Simulation summary

Task: estimate the PBEsol result for a neutral Li vacancy in a sheet of Li2TeI6 (63-atom cell, from the pure elements).
Answer: energy of formation 3.51 eV

Task: estimate the r²SCAN result for silver-site platinum in Sc2AgAl2 in #127 (1 in 6).
Answer: mean density of states in a window of roughly ±0.4 eV centred on E_F 0.657 states/eV per atom

Q: What does HSEsol give for the (10-10) surface of CoAlF6 in R-3 (4.3 Å film)?
A: The highest spin moment of any atom is 3.276 Bohr magnetons.

Task: estimate the PBEsol result for nitrogen-site oxygen (3-fold site) in a sheet of W2N3 (1 in 21).
Answer: mean density of states in a window of roughly ±0.4 eV centred on E_F 0.353 states/eV per atom

Q: What does PBEsol give for the Ti2BN (001) surface in #63 (4.5 Å film)?
A: The WF is 3.53 eV.

Q: What does HSE06 give for the Ca2CdSb2 (010) surface in #36 (8.6 Å film)?
A: The computed band-gap energy is 1.00 eV.

Task: estimate the PBEsol result for Ti3Cu4Al2 in #164.
Answer: volume 13.7 A^3/atom

Task: estimate the r²SCAN result for zinc-site silver in ZnO in #216 (1 in 16).
Answer: cell parameter a 4.579 Å, doped-site bond distance d_avg, averaged over the 4 nearest neighbours 2.217 Å and per-atom volume change ΔV/V_0 1.738 %

Q: What does r2SCAN+D3(BJ) give for Sc2Cu2Si3 in #11?
A: The mean density of states in a window of roughly ±0.4 eV centred on E_F is 0.266 states/eV per atom.

Q: What does HSEsol give for a two-dimensional crystal of Pt2S3Se in #12 (2 layers)?
A: The computed lowest direct bandgap is 2.067 eV.

Task: estimate the AM05 result for a neutral chlorine monovacancy in antarcticite (CaH12O6Cl2) (42-atom cell, from the pure elements).
Answer: energy of formation 4.43 eV

Task: estimate the SevenNet-0 (machine-learned potential) result for Pd3Cu2 in P4/mmm.
Answer: volume 14.1 A^3/atom